DFT results

At the r²SCAN level, LaAuO₂ (No. 166) shows an electron mass (in the ab plane) of 0.38 m_e and an electron mass (along c) of 1.0 m_e. At the r2SCAN+rVV10 level, Tl₂SiSe₃ (No. 2) shows an electron mass (at 13° from [10−1]) of 0.26 m_e, an electron mass (at 6° from [111]) of 0.64 m_e and an electron mass (at 11° from b) of 0.92 m_e. At the r2SCAN+rVV10 level, Pb₂Se₅ (No. 1) shows an electron mass (at 2° from a) of 0.12 m_e, an electron mass (at 2° from the normal to the ac plane) of 1.4 m_e and an electron mass (at 3° from c) of 3.0 m_e. At the r2SCAN+U level, BaZnVF₇ (No. 14) shows an electron mass (at 11° from c) of 38 m_e. According to r2SCAN+rVV10, C₆H₆NBr (No. 11) has an electron mass (along a) of 1.9 m_e and an electron mass (along b) of 6.4 m_e. According to r2SCAN+rVV10, C₁₂H₂₈N₆NiS₂ (No. 2) has an electron mass (at 2° from c) of 7.8 m_e. According to r²SCAN, Ba₃Tc₂O₇ (No. 139) has an electron mass (in the ab plane) of 0.27 m_e. According to r²SCAN, KV₃O₆(SeO₃)₂ (No. 173) has an electron mass (in the ab plane) of 7.9 m_e and an electron mass (along c) of 27 m_e. At the r2SCAN+rVV10 level, C10H16O4 (P21) shows an electron mass (at 4° from [10−1]) of 2.8 m_e and an electron mass (at 11° from [101]) of 7.7 m_e. At the r2SCAN+rVV10 level, Fr₂NbAtBr₅ (No. 107) shows an electron mass (in the ab plane) of 1.8 m_e and an electron mass (along c) of 4.2 m_e. At the r2SCAN+U+rVV10 level, Sn₂VF₆ (No. 12) shows an electron mass (at 4° from the normal to the bc plane) of 0.59 m_e, an electron mass (along b) of 0.78 m_e and an electron mass (at 4° from c) of 1.8 m_e. At the r²SCAN level, Gd₃Lu₅O₁₂ (No. 1) shows an electron mass (at 12° from [011]) of 0.53 m_e, an electron mass (at 9° from [110]) of 0.54 m_e and an electron mass (at 7° from [101]) of 0.55 m_e. Experiment gives Sb2Se3 (Pnma) an electron mass of 2.2 m_e. According to r2SCAN+rVV10, antimonselite (Sb₂Se₃) has an electron mass (along b) of 0.11 m_e, an electron mass (along a) of 0.22 m_e and an electron mass (along c) of 0.29 m_e. At the r2SCAN+rVV10 level, C₃₈H₃₂Cl₄Si₂ (No. 2) shows an electron mass (at 3° from [1−10]) of 1.0 m_e, an electron mass (at 20° from [110]) of 1.4 m_e and an electron mass (normal to the ab plane) of 39 m_e. At the r2SCAN+rVV10 level, C₂I₂F₄ (No. 14) shows an electron mass (at 15° from the normal to the bc plane) of 0.67 m_e, an electron mass (along b) of 1.1 m_e and an electron mass (at 15° from c) of 15 m_e. According to r²SCAN, Li₃BiZn₂O₆ (No. 12) has an electron mass (at 15° from the normal to the bc plane) of 0.48 m_e, an electron mass (along b) of 0.49 m_e and an electron mass (at 15° from c) of 0.58 m_e. According to r²SCAN, Ca₃MgS₄ (No. 123) has an electron mass (in the ab plane) of 0.32 m_e and an electron mass (along c) of 9.5 m_e. At the r2SCAN+rVV10 level, RbSrAsS4 (P21/m) shows an electron mass (along b) of 0.51 m_e, an electron mass (at 7° from the normal to the ab plane) of 1.3 m_e and an electron mass (at 7° from a) of 1.8 m_e. At the r2SCAN+rVV10 level, MgCdSe₂ (No. 156) shows an electron mass (in the ab plane) of 0.16 m_e and an electron mass (along c) of 0.17 m_e. At the r²SCAN level, CaLa2S4 (I-42d) shows an electron mass (in the ab plane) of 0.89 m_e and an electron mass (along c) of 0.73 m_e. According to r²SCAN, NaPbScF₆ (No. 163) has an electron mass (in the ab plane) of 1.3 m_e and an electron mass (along c) of 0.78 m_e. According to r2SCAN+rVV10, C₇H₁₀Cl₃NO₄ (No. 144) has an electron mass (in the ab plane) of 15 m_e and an electron mass (along c) of 11 m_e. According to r²SCAN, CeCuS2 (P21/c) has an electron mass (at 12° from c) of 3.2 m_e, an electron mass (along b) of 4.0 m_e and an electron mass (at 12° from the normal to the bc plane) of 14 m_e. According to r²SCAN, CdCrPuO₆ (No. 163) has an electron mass (in the ab plane) of 9.5 m_e and an electron mass (along c) of 9.6 m_e. At the r²SCAN level, MgAlVS₄ (No. 74) shows an electron mass (along a) of 0.33 m_e, an electron mass (along b) of 1.6 m_e and an electron mass (along c) of 19 m_e. At the r²SCAN level, Pm₂O₃ (No. 12) shows an electron mass (at 15° from [10−1]) of 0.75 m_e, an electron mass (at 12° from [101]) of 1.5 m_e and an electron mass (along b) of 2.8 m_e. According to r2SCAN+rVV10, C₆H₈N₄S (No. 15) has an electron mass (at 11° from the normal to the bc plane) of 1.9 m_e, an electron mass (along b) of 4.5 m_e and an electron mass (at 11° from c) of 41 m_e. At the r²SCAN level, Sr₅W₃O₁₄ (No. 9) shows an electron mass (along a) of 1.2 m_e, an electron mass (along b) of 1.3 m_e and an electron mass (along c) of 19 m_e. At the r2SCAN+rVV10 level, LiNpCl6 (R-3) shows an electron mass (in the ab plane) of 10 m_e and an electron mass (along c) of 24 m_e. According to r2SCAN+rVV10, Sn₂GeBr₆ (No. 164) has an electron mass (in the ab plane) of 0.34 m_e. According to r2SCAN+rVV10, YI₂Cl (No. 12) has an electron mass (at 14° from a) of 1.1 m_e, an electron mass (along b) of 1.6 m_e and an electron mass (at 14° from the normal to the ab plane) of 2.5 m_e. At the r2SCAN+rVV10 level, Cs₂CuCl₄ (No. 62) shows an electron mass (along b) of 2.6 m_e and an electron mass (along c) of 10 m_e.